Simulation summary

compound; space group; functional; remark; result
L10 NiCu; P4/mmm; LDA; doubtful; density of states within about 0.2 eV of the Fermi level 1.066 states/eV per atom
InAlSb2; R3m; vdW-DF; -; lowest optical phonon at the zone centre (negative if imaginary) 40.61 cm⁻¹